formula	case	functional	remark	solute binding energy at the most stable site relative to a substitutional site in bulk W, negative if bound [eV]
Mo solute atom in the [001]-tilt Σ5 (310) symmetric grain boundary of bcc W	one solute atom per 0.79 nm²	r2SCAN	this method missed its lab check	-0.11
interfacial P at coincident W(001)/TiN(001)	one solute atom per 0.80 nm², matched at 8:9 surface cells, rotated by 45°, TiN strained by -0.2% and -0.2%	RPBE	not checked against measurements; an idealized interface, with no sites tried inside the TiN	-2.95